Simulation summary

According to DFT-LDA, GeSi3 [P3m1] (+1% biaxial strain in the (10-10) plane) has a strain energy per atom of 2.372 meV per atom and an average of the two in-plane principal stresses (tension taken as positive) of 1.956 GPa.

According to DFT-LDA, TiSSe [P3m1, #156] has a lowest zone-centre optic mode frequency (negative when imaginary) of 143.0 1/cm.

At the GGA-PBE level, rock-salt BaTe [Fm-3m] (-1.2% uniaxial strain along [001]) shows a static dielectric constant of 13.0.

At the PET-OMat-S (machine-learned potential) level, Al3CuPd3Pt [P4mm, #99] shows a V/N of 14.3 Å3/atom.

According to GGA-PBE, CoP2O6 [P42/mnm] has a calculated E_gap of 0.20 eV.

According to SevenNet-0 (machine-learned potential), MgZnSn2O6 [R3] (at 4 GPa) has a V/N of 11.5 Å3/atom.

According to GGA-PBEsol, BiVCdO6 [P-1, #2] has a D_calc of 6.505 g/cm3, a mean nearest-neighbor separation of 1.890 Å, a lattice constant a of 5.295 Å, a unit-cell parameter b of 6.884 Å, a length of lattice vector c of 7.536 Å and an average of the 6 shortest interatomic distances from the Bi site of 2.121 Å.

According to RPBE, SrBeF4 [Pmmn, #59] has an average electron effective mass of 0.56 mₑ.